First-principles data

Within LAK + Landauer transport, Zn substituting for Cu at the Σ5 (310)[001] symmetric tilt grain boundary in θ-CuAl2 (2.2 solute atoms per nm²) (remark: the same calculation in r2SCAN missed its lab check on pure metals' clean boundaries; may include another fault beside the boundary; the solute hardly binds there; the solute's site lies off the boundary plane; may not be converged) is found to have a solute-induced increase in specific grain boundary resistance of 0.030 fΩ m², a RA of 0.554 fΩ m², a 1 − T̄ (T̄ = mean electron transmission probability) of 33.5 % and a Landauer conductance per unit area of 0.6047 ×10¹⁵ S/m².
Cl at the Σ5 (310)[001] symmetric tilt grain boundary in bcc W (substituting for W, 3.15 solute atoms per nm²) was studied in PBEsol + Landauer transport (remark: the same calculation in r2SCAN missed its lab check on pure metals' clean boundaries; the solute changed the boundary's structure; may not be converged), where its solute-induced increase in specific grain boundary resistance equals 0.41 fΩ m², its RA equals 1.44 fΩ m², its 1 − T̄ (T̄ = mean electron transmission probability) equals 57.8 % and its Landauer conductance per unit area equals 0.4018 ×10¹⁵ S/m².
Mn substituting for Si at the (101) twin boundary in C54 TiSi2 (2.49 solute atoms per nm², with a the shortest axis and c the longest) was studied in r2SCAN + Landauer transport (remark: this method missed its lab check on pure metals' clean boundaries; what a magnetic solute adds depends strongly on the functional; may not be converged), where its solute-induced increase in specific grain boundary resistance equals 0.295 fΩ m², its RA equals 1.28 fΩ m², its 1 − T̄ (T̄ = mean electron transmission probability) equals 45.1 % and its Landauer conductance per unit area equals 0.3533 ×10¹⁵ S/m².
S solute at the Σ7(0001) twist GB in hcp Ru (substituting for Ru, 2.26 solute atoms per nm²) was studied in PBEsol + Landauer transport (remark: the same calculation in r2SCAN missed its lab check on pure metals' clean boundaries; the solute changed the boundary's structure; may not be converged), where its solute-induced increase in specific grain boundary resistance equals 0.023 fΩ m², its RA equals 0.648 fΩ m², its 1 − T̄ (T̄ = mean electron transmission probability) equals 52.1 % and its Landauer conductance per unit area equals 0.8033 ×10¹⁵ S/m².
fcc-Ir bicrystal with interstitial O at the asymmetric Σ27 (1 -4 1)/(-11 -4 5) interface, 35.4° misorientation (site ranked 2 of 123 from the most stable by a learned potential, 1.06 solute atoms per nm²) was studied in r2SCAN + Landauer transport (remark: this method missed its lab check on pure metals' clean boundaries; the solute changed the boundary's structure), where its solute-induced increase in specific grain boundary resistance equals 0.023 fΩ m², its RA equals 0.645 fΩ m², its mean reflection coefficient for electrons arriving from the (1 -4 1) grain equals 57.2 %, its mean reflection coefficient for electrons arriving from the (-11 -4 5) grain equals 56.3 % and its Landauer conductance per unit area equals 0.8799 ×10¹⁵ S/m².
Within LAK + Landauer transport, Zn substituting for Al at the Σ5 (310)[001] symmetric tilt grain boundary in L12 Al3Sc (1.89 solute atoms per nm²) (remark: the same calculation in r2SCAN missed its lab check on pure metals' clean boundaries; may not be converged) is found to have a solute-induced increase in specific grain boundary resistance of 0.070 fΩ m², a RA of 1.88 fΩ m², a 1 − T̄ (T̄ = mean electron transmission probability) of 52.0 % and a Landauer conductance per unit area of 0.2768 ×10¹⁵ S/m².
O at the Σ5 (001) twist grain boundary in fcc Rh (interstitial, 2.77 solute atoms per nm²) was studied in PBEsol + Landauer transport (remark: the same calculation in r2SCAN missed its lab check on pure metals' clean boundaries; may not be converged), where its solute-induced increase in specific grain boundary resistance equals -0.007 fΩ m², its RA equals 0.414 fΩ m², its 1 − T̄ (T̄ = mean electron transmission probability) equals 49.5 % and its Landauer conductance per unit area equals 1.194 ×10¹⁵ S/m².
Within PBEsol + Landauer transport, Mn at the Σ7(321)[-111] symmetric tilt GB in bcc Mo (substituting for Mo, 5.38 solute atoms per nm²) (remark: the same calculation in r2SCAN missed its lab check on pure metals' clean boundaries; the solute changed the boundary's structure; the functionals differ widely on the added resistance; what a magnetic solute adds depends strongly on the functional; the functionals differ on the solute's moment; may not be converged) is found to have a solute-induced increase in specific grain boundary resistance of 0.081 fΩ m², a RA of 0.819 fΩ m², a 1 − T̄ (T̄ = mean electron transmission probability) of 50.2 % and a Landauer conductance per unit area of 0.6131 ×10¹⁵ S/m².
scandium at the Σ3 (111) coherent twin boundary with a [1-10] tilt axis in fcc copper (substituting for Cu, 1.51 solute atoms per nm²) was studied in LAK + Landauer transport (remark: the same calculation in r2SCAN missed its lab check on pure metals' clean boundaries; the solute hardly binds there; the solute's site lies off the boundary plane; may not be converged), where its solute-induced increase in specific grain boundary resistance equals 0.124 fΩ m², its RA equals 0.149 fΩ m², its 1 − T̄ (T̄ = mean electron transmission probability) equals 14.3 % and its Landauer conductance per unit area equals 0.9561 ×10¹⁵ S/m².
Within r2SCAN + Landauer transport, substitutional Ti on the Al site at the Σ5(210)[001] symmetric tilt grain boundary of CsCl-type NiAl (5.45 solute atoms per nm²) (remark: this method missed its lab check on pure metals' clean boundaries; may not be converged) is found to have a solute-induced increase in specific grain boundary resistance of 0.474 fΩ m², a RA of 1.29 fΩ m², a 1 − T̄ (T̄ = mean electron transmission probability) of 56.8 % and a Landauer conductance per unit area of 0.4397 ×10¹⁵ S/m².
Mo substituting for Si at the (011) twin boundary in MnP-type NiSi (3.01 solute atoms per nm²) was studied in LAK + Landauer transport (remark: the same calculation in r2SCAN missed its lab check on pure metals' clean boundaries; the solute hardly binds there; the solute's site lies off the boundary plane; the solute changed the boundary's structure; may not be converged), where its solute-induced increase in specific grain boundary resistance equals 0.64 fΩ m², its RA equals 2.52 fΩ m², its 1 − T̄ (T̄ = mean electron transmission probability) equals 58.6 % and its Landauer conductance per unit area equals 0.2321 ×10¹⁵ S/m².